Calculated properties

Q: What does DFT-PBE give for Hf1 N8 Si5 [I4̄]?
A: The density is 4.784 g/cm³, the mean distance to the nearest neighbour is 1.767 Å, the lattice constant a is 6.705 Å, the lattice constant c is 6.655 Å and the mean distance from the Hf site to its 4 nearest neighbours is 1.997 Å.

Q: What does DFT-PBEsol give for Cu1 Nb2 Ru1 [P4/mmm]?
A: The density is 9.611 g/cm³, the mean distance to the nearest neighbour is 2.706 Å, the lattice constant a is 2.970 Å, the lattice constant c is 6.865 Å and the mean distance from the Nb site to its 14 nearest neighbours is 2.889 Å.

Q: What does DFT-PBEsol give for La2 O6 Sc1 Y1 [P3m1]?
A: The density is 6.032 g/cm³, the mean distance to the nearest neighbour is 2.271 Å, the lattice constant a is 3.747 Å, the lattice constant c is 11.49 Å and the mean distance from the Sc site to its 4 nearest neighbours is 2.153 Å.

Task: estimate the DFT-PBEsol result for Ir1 Pt1 Si2 [Pmm2].
Answer: density 13.15 g/cm³, mean distance to the nearest neighbour 2.413 Å, lattice constant a 3.308 Å, lattice constant b 3.369 Å, lattice constant c 5.024 Å and mean distance from the Pt site to its 12 nearest neighbours 2.794 Å